Simulation summary

A Hf atom (bonded to 7 O at 2.00 to 2.22 Å; 2.6 Å from the defect's centre; 1.5 Å into the monoclinic HfO2 from the interface) at interstitial H (charge +1; 0.4 Å into the amorphous SiO2 from the interface) in a stack of monoclinic HfO₂(001)/amorphous SiO₂ stack was studied in PBEsol ΔSCF on HSE06 geometries (remark: atoms' shifts narrowly missed their lab check; one small model of the interface; the frozen core made Hf's shifts 21% too large in test molecules), where its Hf 4f core-level shift relative to the same atom in the defect-free structure equals 0.69 eV, its ΔEB^initial(Hf 4f) vs. the same atom without the defect equals 0.70 eV and its contribution of final-state screening to the hafnium 4f XPS shift compared with the same atom without the defect equals -0.01 eV. A Hf atom (bonded to 7 O at 2.06 to 2.30 Å; 5.7 Å into the amorphous HfO2 from the interface) in a stack of a-HfO₂-coated a-InGa₃Zn₂O₈ was studied in r2SCAN ΔSCF on HSE06 geometries (remark: atoms' shifts narrowly missed their lab check; one small model of the interface; the frozen core made Hf's shifts 21% too large in test molecules), where its Hf 4f core-electron binding energy shift (ΔCEBE), with the a-HfO₂ interior average set to zero equals 0.15 eV.